Simulation summary

Task: estimate the DD-PBE0 result for H_i in low-density a-InGaZnO$_4$ (ρ = 4.75 g/cm³) (168-atom sample no. 3, Fermi level at the conduction band minimum, against ½H2) (remark: a learned potential made the glass; the activation energy is too high, to judge by measurements).
Answer: lowest formation energy plus long-range migration barrier (charge +1) 1.27 eV

Task: estimate the HISS result for interstitial hydrogen in amorphous indium zinc oxide (In:Zn = 1:1) (162-atom sample no. 6, Fermi level at the conduction band minimum, against ½H2) (remark: a learned potential made the glass; the activation energy is too high, to judge by measurements; the highest saddle's energy is only estimated).
Answer: lowest formation energy plus long-range migration barrier (charge +1) 0.31 eV